First-principles data

With HSE06 hybrid DFT, we obtain for an N vacancy with added O near the interface of SiO2 on the polar faces of GaN (1.3 Å inside GaN from interface 1, SiO2/GaN on the (0001) Ga face) (remark: one site in one model) a net magnetic moment (spin only) in charge state -1 of 0.00 μB, a closest-neighbor bond length of the O atom, to Ga, charge state -1 of 1.916 Å and an IAO atomic charge of O for the defect in charge state -1 of -0.73 e.

Calculations on the elementary step *HCN → *CN + *H on the Si/Ti-terminated (131) facet of TiSi2 (C54 structure, a < b < c) with rev-vdW-DF2 (remark: this method missed its lab check) yield a transition-state energy referenced to the vapour-phase reactant of -1.38 eV.

With ωB97M-V//r²SCAN+rVV10, we obtain for the reaction OH* + EtSH → SEt* + H2O (surface group's replacement) on hydroxylated wurtzite ZnO(0001) with 5.6 bridging OH/nm² (1.08 nm² surface cell) (remark: not checked against measurements; the polar slab has an unscreened field) an adsorption energy before reaction (negative if bound) of -0.63 eV.

Calculations on the sublimation 1/2 W2Cl10(s) → WCl5(g) (molecular crystal, space group P-1, 1 formula unit per primitive cell, hypothetical packing copied from the Mo analogue) with PBE0-D4//rev-vdW-DF2 (remark: the same calculation in rev-vdW-DF2 missed its lab check on differences between like compounds; the crystal's electronic state is unsure) yield an electronic sublimation energy (no vibrational corrections) of 103.7 kJ mol⁻¹ and an enthalpy of sublimation at 298 K of 98.8 kJ mol⁻¹.

Calculations on an As dopant on an O site (AsO) in alpha-BeO (best-case growth conditions for incorporation, μ_As = -0.3 eV and μ_O = -5.85 eV with the elemental standard states as zero) with r²SCAN with HSE06 band edges (remark: not converged with the cell's size; an unsure finite-size correction; not checked against measurements) yield a formation energy at the VBM for charge state +4 of -3.47 eV and a formation energy at the VBM for charge state +3 of -1.82 eV.

With r2SCAN meta-GGA, we obtain for an In atom (neighbours O at 2.10, 2.11, 2.12, 2.19 and 2.43 Å; nearest metal Ga at 3.33 Å; 2.53 Å from the defect) at an O vacancy (charge +1; the missing O was bonded to 3 In and 1 Ga; nearest metals In at 2.1 Å, In at 2.3 Å, Ga at 2.3 Å, In at 2.5 Å and Ga at 3.4 Å) in amorphous InGaZnO4 (remark: a learned potential made the glass; it may ionize in a larger cell; this form is never the stable one in HSE06) an integrated s spin density within the atom's PAW sphere of 0.023 electrons, a p-electron spin moment of the atom within its PAW sphere of 0.001 electrons and a d-projected spin population within the atomic PAW sphere of 0.000 electrons.

With r²SCAN+rVV10 on r²SCAN geometries, we obtain for one impact of a neutral 6.8 eV Xe atom on bare Pt(111) (incident at 45° from the normal, on a line that passes 1.63 Å from Pt at the top and 1.95 Å from Pt at the top, slab at 0 K, at the moment of the greatest force on the projectile) (remark: not checked against measurements; one trajectory, not a mean) an E_pot − E_pot(slab at rest, projectile at ∞) of 2.35 eV.

With r²SCAN+rVV10, we obtain for the GeCl4/CoSi2(111) adsorption system, bare substrate with Si-Co-Si trilayer termination (coverage 0.91 × 10¹⁴ cm⁻², molecular state) (remark: at best metastable, as a reacted form is lower in r2SCAN+rVV10) a surface deformation energy of 0.00 eV, an energy cost of distorting the adsorbate from its free geometry to its adsorbed geometry of 0.00 eV, an interaction energy between the distorted adsorbate and distorted surface of -0.43 eV, a nonlocal vdW term of the adsorption energy of -0.33 eV, a zero-point vibrational energy difference upon adsorption of 0.01 eV and a largest harmonic wavenumber of the adsorbed species of 450 cm^-1.

With HSE06 hybrid DFT, we obtain for interstitial H near the a-HfO2/a-In2O3 interface (5.4 Å from interface 2 in a-HfO2, bonded to 1 O for q = +1 and to 2 Hf for q = -1, EF at the VBM of a-In2O3, relative to H2 molecules) (remark: one site in one model; not checked against measurements) an E_form(q = +1) of -3.11 eV, an E_form(q = 0) of 2.47 eV and an E_form(q = -1) of 3.78 eV.

Calculations on the gas-phase dissociation MeCHO⁺ → CH3CO + H⁺ (parent molecule: acetaldehyde) with ωB97M-V//ωB97X-D3(BJ) (remark: not checked against measurements) yield a fragmentation energy at 0 K of 7.14 eV.

With r2SCAN meta-GGA, we obtain for Ga-site Sn with added H close to the a-SiO2/a-InGaZnO4 interface (2.6 Å from interface 1 on the amorphous InGaZnO4 side) (remark: one site in one model; shallow levels aren't counted) a lowest-formation-energy charge state across the whole amorphous InGaZnO4 band gap of 2 e.

Calculations on a two-atom system of uncharged Si and Hg in free space (screened-to-unscreened ratio of the internuclear potential, for the lowest state found) with scalar-relativistic r²SCAN (remark: not checked against measurements) yield a ratio of the interatomic potential to the unscreened nuclear Coulomb repulsion at 0.25 Å of 0.162, a ratio of the interatomic potential to the unscreened nuclear Coulomb repulsion at 0.3 Å of 0.124, a ratio of the interatomic potential to the unscreened nuclear Coulomb repulsion at 0.35 Å of 0.0978, a ratio of the interatomic potential to the unscreened nuclear Coulomb repulsion at 0.4 Å of 0.0779, a ratio of the interatomic potential to the unscreened nuclear Coulomb repulsion at 0.45 Å of 0.0624 and a ratio of the interatomic potential to the unscreened nuclear Coulomb repulsion at 0.5 Å of 0.0503.

With DFT-LDA, we obtain for wurtzite AlN with 8.33% Ca and 8.33% Ti on the cation sublattice (unstressed single-domain crystal, disorder represented by a single Al40Ca4Ti4N48 quasirandom cell) (remark: not checked against measurements) an e33 of 1.86 C m⁻², an e31 of -0.62 C m⁻², an e15 of -0.36 C m⁻² and an e31,f of -1.43 C m⁻².

With DFT-LDA, we obtain for Y/Nb co-substituted HfO2 (monoclinic, P21/c) with cation fractions of 6.25% and 6.25%, respectively (lattice-matched to the polar phase's (001) plane under 0% biaxial strain, own minimum-energy orientation, cation disorder from a single Hf28Y2Nb2O64 SQS) (remark: not checked against measurements) a minimum pseudocubic lattice parameter of 4.989 Å, an intermediate pseudocubic lattice parameter of 5.189 Å and a maximum pseudocubic lattice parameter of 5.210 Å.

With r²SCAN+rVV10, we obtain for wurtzite ZnO with 8.33% Li and 8.33% Sc on the cation sublattice (stress-free, Zn40Li4Sc4O48 SQS supercell, one configuration) an effective coordination number (ECN) of Zn of 3.9, a mean interatomic distance from Zn to its bonded neighbors of 1.965 Å, an effective coordination number (ECN) of Li of 3.7, a mean interatomic distance from Li to its bonded neighbors of 1.960 Å, an effective coordination number (ECN) of Sc of 4.1 and a mean interatomic distance from Sc to its bonded neighbors of 1.999 Å.

Calculations on the reaction B-O + NH3 → B-NH2 + H-O of one molecule with one B-O bond in BPSG with an atomic ratio B:P:Si = 3:2:14 (modeled as Si28B6P4O75) (at one 1.38 Å bond picked for a low transition state, with the attacked B bonded to 3 O, and the leaving O to 1 B and 1 P at an angle of 140° to the bond, in the product) with r²SCAN+rVV10 (remark: the glass is a bond-switching model; other bonds change too) yield a d(B–O) between the attacked and leaving atoms of 3.04 Å, a B(attacked)–N(molecule) distance of 1.41 Å, a r(N_mol···H_transferred) of 3.49 Å and an O(leaving)–H(transferred) distance of 0.98 Å.